Computed values

Formula  System  Method  Remark  Result
amorphous InGaZnO4 of low density (4.75 g/cm³)  O atom (bonded to 1 Ga and 2 Zn; 3.12 Å from the defect) at an O vacancy holding one H (charge +1; as H on metal; the missing O was bonded to 1 In, 1 Ga and 1 Zn; nearest metals Zn at 1.8 Å, Ga at 2.2 Å, In at 2.2 Å, Ga at 3.2 Å and Zn at 3.7 Å)  LAK on r2SCAN geometries  such values missed their lab check; a learned potential made the glass  ¹⁷O quadrupole coupling C_Q (eQV_zz/h) 5.39 MHz
a-SiO2 slab with 4.1 surface OH per nm²  RuO4 adsorbed, 1.45 nm² of surface per supercell  transition-state theory on HSE06-D3(BJ)//r2SCAN+rVV10  not checked against measurements; one patch of a glass that a learned potential made; the slab has a lower form  molecular desorption activation energy from the local Arrhenius slope at 250 °C 0.58 eV; log10 of the rate constant for non-dissociative desorption in s⁻¹ at 150 °C 8.2; log10 of the rate constant for non-dissociative desorption in s⁻¹ at 250 °C 9.6; log10 of the rate constant for non-dissociative desorption in s⁻¹ at 350 °C 10.5; log10 of the rate constant for non-dissociative desorption in s⁻¹ at 450 °C 11.1